[optB88-vdW//rev-vdW-DF2] elementary step SiH3N(CH3)2* → SiH2N(CH3)2* + H* on NiSi2(111) (Si termination) with PF3 pre-adsorbed at 1.7 per nm², slab area 1.15 × 10⁻¹⁴ cm² per cell (remark: the same calculation in rev-vdW-DF2 missed its lab check on clean surfaces' barriers; the barrier may be too high, as the path starts above the reactants' lowest state; the saddle has no imaginary mode on a rigid slab): difference in gas-referenced transition-state energy between the covered and clean surfaces (covered − clean) = -0.17 eV
[r2SCAN+rVV10//rev-vdW-DF2] reaction Ir(cod)(Cp)* → Ir(Cp)* + cod* on Ir(111) precovered with 1.2 (Cp) per nm², 1.61 nm² cell, cod: 1,5-cyclooctadiene (remark: the same calculation in rev-vdW-DF2 missed its lab check on clean surfaces' barriers; a stray imaginary mode, so a lower structure may lie near; DFT didn't follow the whole path; it binds differently on the clean surface; the clean surface's value is doubtful): difference in gas-referenced transition-state energy between the covered and clean surfaces (covered − clean) = 0.62 eV
[rev-vdW-DF2] bond-breaking step Rh(CH2CHCH2)3* → Rh(CH2CHCH2)2(CH2CHCH)* + hydrogen adatom on rhodium (111) with a preadsorbed CO density of 7.6 nm⁻², slab area 1.57 × 10⁻¹⁴ cm² per cell (remark: this method missed its lab check on clean surfaces' barriers; the clean surface's value is doubtful): difference in gas-referenced transition-state energy between the covered and clean surfaces (covered − clean) = -0.81 eV
[rev-vdW-DF2] reaction Ni(PF3)* → Ni* + PF3* on Ni-terminated δ-Ni2Si(100) (axes b < a < c) precovered with 8.6 SiCl per nm², slab area 1.05 × 10⁻¹⁴ cm² per cell (remark: this method missed its lab check on clean surfaces' barriers; the layer has a lower arrangement that the search missed; the layer rearranges into a higher form than its reference, and a lower one may exist; it binds differently on the clean surface; the clean surface's value is doubtful): difference in gas-referenced transition-state energy between the covered and clean surfaces (covered − clean) = 1.04 eV
[RPBE//rev-vdW-DF2] reaction Ru(CH2CHCHCH2)(PhEt)* → Ru(CH2CHCHCH)(PhEt)* + H* on Ru(10-15) precovered with 5.9 CO per nm², 1.69 nm² cell, PhEt: ethylbenzene: difference in gas-referenced transition-state energy between the covered and clean surfaces (covered − clean) = 1.61 eV
[rev-vdW-DF2] reaction Ni(iPr-amd)2* → Ni(CH3CH(CH3)NC(CH3)NC(CH3)CH3)(iPr-amd)* + H* on Al/Ni-terminated NiAl(110) precovered with 12.2 Al per nm², 1.64 nm² cell, iPr-amd: N,N'-diisopropylacetamidinate (remark: this method missed its lab check on clean surfaces' barriers; the surface itself rearranges; the clean surface was searched harder than the layer; it binds differently on the clean surface): difference in gas-referenced transition-state energy between the covered and clean surfaces (covered − clean) = -1.71 eV
[r2SCAN+rVV10//rev-vdW-DF2] reaction Ti(CH3CH(CH3)O)4* + H* → Ti(CH3CH(CH3)O)3* + CH3CH(CH3)OH* on Si-terminated C54-TiSi2(111) precovered with 13.2 H per nm², slab area 1.82 × 10⁻¹⁴ cm² per cell (remark: the same calculation in rev-vdW-DF2 missed its lab check on clean surfaces' barriers; the layer has a lower arrangement that the search missed; the surface itself rearranges; the layer rearranges into a higher form than its reference, and a lower one may exist; the search may have missed a lower arrangement of the layer; may include a further rebuilding of the surface; the clean surface's value is doubtful; the barrier may be too low, as DFT didn't follow the whole path; the clean surface's cell may differ in width; it binds differently on the clean surface): difference in gas-referenced transition-state energy between the covered and clean surfaces (covered − clean) = 0.22 eV
[optB88-vdW//rev-vdW-DF2] the reaction Si2Cl6* → SiCl2SiCl3* + Cl* on Si-terminated IrSi(011) (axes b < a < c) precovered with 5.1 F per nm², 1.57 nm² cell (remark: the same calculation in rev-vdW-DF2 missed its lab check on clean surfaces' barriers; the saddle has no imaginary mode on a rigid slab; it binds differently on the clean surface): difference in gas-referenced transition-state energy between the covered and clean surfaces (covered − clean) = 0.72 eV
[optB88-vdW//rev-vdW-DF2] reaction AlH3(N(CH3)3)* → AlH3* + N(CH3)3* on Al/Ir-terminated IrAl(110) precovered with 6.8 Cl per nm², slab area 1.02 × 10⁻¹⁴ cm² per cell (remark: the same calculation in rev-vdW-DF2 missed its lab check on clean surfaces' barriers): difference in gas-referenced transition-state energy between the covered and clean surfaces (covered − clean) = 0.28 eV
[RPBE//rev-vdW-DF2] reaction SiHCl3* → SiHCl2* + Cl* on Si-terminated PtSi(011) (axes b < a < c) precovered with 3.8 PF3 per nm², slab area 1.58 × 10⁻¹⁴ cm² per cell (remark: the layer has a lower arrangement that the search missed; the barrier may be too high, as the path starts above the reactants' lowest state; the layer rearranges into a higher form than its reference, and a lower one may exist; the saddle is mainly another motion than the bond's breaking; the clean surface's value is doubtful): difference in gas-referenced transition-state energy between the covered and clean surfaces (covered − clean) = 0.89 eV
[optB88-vdW//rev-vdW-DF2] dissociation of adsorbed AlH(CH3)2 into adsorbed AlH(CH3) and CH3 on the Al/Rh-terminated RhAl(110) surface already bearing 7.9 CH3 per nm², slab area 1.01 × 10⁻¹⁴ cm² per cell (remark: the same calculation in rev-vdW-DF2 missed its lab check on clean surfaces' barriers; the surface itself rearranges; the layer rearranges into a higher form than its reference, and a lower one may exist; it binds differently on the clean surface; the clean surface's value is doubtful): difference in gas-referenced transition-state energy between the covered and clean surfaces (covered − clean) = 2.83 eV
[r2SCAN+rVV10//rev-vdW-DF2] reaction MoO2(acac)2* → MoO2(CH3C(O)CHC(CH2)O)(acac)* + H* on Mo(321) precovered with 5.4 Si per nm², 1.67 nm² cell, acac: acetylacetonate (remark: the same calculation in rev-vdW-DF2 missed its lab check on clean surfaces' barriers; the clean surface was searched harder than the layer; it binds differently on the clean surface): difference in gas-referenced transition-state energy between the covered and clean surfaces (covered − clean) = 3.50 eV